* amorphous In-Ga-Zn-O (In:Ga:Zn = 1:3:2), O atom (neighbours Ga at 1.79 Å (which has 4 O), Zn at 1.93 Å (5 O), Zn at 1.94 Å (4 O)), defect-free, melt-quenched sample 2, broadened by 1 eV, energy scale aligned to the experimental peak of ZnO: r2SCAN with a full core hole (remark: not checked against measurements; a learned potential made the glass) oxygen K-edge photoabsorption cross section at peak 1 of 4 0.95 Mb, O K-edge absorption cross section at the 2nd of 4 peaks 0.98 Mb, oxygen K-edge X-ray absorption cross section at peak 3 of 4 0.96 Mb, cross section at the 4th of 4 maxima in the O K-edge XANES 0.53 Mb
* N on O's site in amorphous In-Zn oxide (In:Zn = 2:1), at an O site originally bonded to In at 2.05 Å, In at 2.11 Å, In at 2.13 Å: HSE06 (remark: a learned potential made the glass; not checked against measurements, and a related check on crystals missed; the RPA puts such levels lower in energy; one site in one model) (+/-) level's depth below the conduction band minimum 0.49 eV
* the gas-phase dissociative electron attachment e⁻ + MoI4 → MoI3⁻ + I: CCSD(T)//ωB97X-D3(BJ) (remark: not checked against measurements; a large triples correction) 0 K thermochemical threshold energy -0.74 eV
* Hf0.5Zr0.5O2 (polar orthorhombic Pca2₁) doped with Gd on 6.25% of the cation sublattice and charge-balanced by vacancies on 1.56% of O sites, biaxially strained (+1%) (111) film, single Hf15Zr15Gd2O63 SQS, coherent polarization reversal, O-crossing path through Pbcm (cation planes traversed): LDA (remark: the same calculation in r2SCAN+rVV10 missed its lab check; real films switch at far lower fields) Ec,int from the path's maximum slope, forward direction 19.0 MV/cm, intrinsic coercive field from max. dE/dP along the path, backward switching 17.9 MV/cm
* W–O bond cleavage in WO2(OH)-OWO2OH (a cluster model of WO3) by HF together with H3O⁺ in aqueous solution, 3 extra explicit H2O, [preassociated etchant] = 1 M, via initial coordination of the entering group to the metal: B3LYP-D4/C-PCM (remark: this method missed its lab check; the metal has fewer neighbors than in many solids, so may react far more easily than its film; the metal may hold too few waters; ωB97M-V's barriers on metals are below measured ones; forms with a further bridge, which can be much lower, were left out) Gibbs free energy rise ΔG (25 °C, between the two barrier-defining points of ωB97M-V) 45.3 kJ mol⁻¹
* reaction 3/2 TiSi2(s) + Si2Cl6(g) → 5 Si(s) + 3/2 TiCl4(g): r2SCAN+rVV10//rev-vdW-DF2 (remark: this method missed its lab check, putting depositions too far uphill) reaction energy (electronic) -0.49 eV, reaction Gibbs energy at 200 °C with all gaseous species at partial pressures of 1 bar -0.87 eV, reaction Gibbs energy at 300 °C with all gaseous species at partial pressures of 1 bar -0.95 eV, reaction Gibbs energy at 400 °C with all gaseous species at partial pressures of 1 bar -1.02 eV
* zinc-blende Si0.5Ge0.5, native germanium interstitial, an ordered alloy, charge +1, spin 1/2, about Cs symmetry, nucleus: Ge with 3 Si at 2.39 to 2.42 Å and 1 Ge at 2.48 Å, 3.19 Å from the atom with the most spin: DD-PBE0 on HSE06 geometries (remark: this charge is never the stable one; the isotropic part lacks core polarization) ⁷³Ge Fermi contact hyperfine interaction -18.3 MHz, anisotropic ⁷³Ge hyperfine coupling constant b (A∥ = a + 2b) -1.20 MHz
* InAs [F-43m], interstitial He at the intrinsic stacking fault on (111), charge 0, relative to its lowest site in the bulk: HSE06 on r2SCAN geometries (VASP) (remark: not checked against measurements) defect site energy at a distance of 1.9 Å from the central plane of the fault in the anion-face direction (coordination: 3 In, 3 As) -0.164 eV
* amorphous In-Ga-Zn-O (In:Ga:Zn = 1:2:1), Zn atom (neighbours O at 1.96, 1.98, 2.01 and 2.07 Å; nearest metal In at 2.89 Å; 4.21 Å from the defect) at an O vacancy (charge +1; the missing O was bonded to 3 Ga; nearest metals Ga at 1.8 Å, Ga at 1.9 Å, Ga at 2.1 Å, Zn at 2.7 Å and Ga at 3.6 Å): r2SCAN (remark: a learned potential made the glass; this form is never the stable one in HSE06) s-like net spin within the atom's PAW radius 0.003 electrons, p contribution to the atom's net spin in its projector augmented-wave (PAW) sphere 0.003 electrons, on-site d spin population (PAW sphere) 0.002 electrons
* monoclinic HfO2 [P21/c, no. 14], O_3c site: HSE06 nearest-neighbor O–O distance 2.52 Å, k_stretch(O–O) for the nearest O 5.0 eV/Å², pair distance r(O–O) for the 2nd closest O atom 2.55 Å, k_stretch(O–O) for the 2nd nearest O 5.0 eV/Å²
* an N dangling bond (backed by three Si) with added H near the interface of Si3N4 on Si(111), 5.1 Å into the amorphous Si3N4 from interface 1: HSE06 (remark: one site in one model; shallow levels aren't counted; a lower structure may be missing) stable charge state throughout the Si band gap 0.00 e
* amorphous In-Ga-Zn-O (In:Ga:Zn = 4:2:3), In atom (with a share of the trapped electrons; neighbours O at 2.09, 2.20, 2.20 and 2.33 Å; nearest metal In at 2.75 Å; 2.15 Å from the defect) at an O vacancy holding one H (charge -1; as H on metal; the missing O was bonded to 3 In; nearest metals In at 1.7 Å, In at 2.1 Å, In at 2.3 Å, Ga at 3.0 Å and Zn at 3.1 Å): HSE06 on r2SCAN geometries (remark: such values missed their lab check, which had only other elements; a learned potential made the glass; it may ionize in a larger cell; metals trap two of the electrons, and in HSE06 such forms are almost never as stable as charge +1) C_Q(¹¹⁵In) -229 MHz, electric field gradient asymmetry parameter 0.39